Simulation summary

formula, space group, theory, magnetic moment [μB per atom]
FePdSnPb3, C2, DFT (PBE), 0.36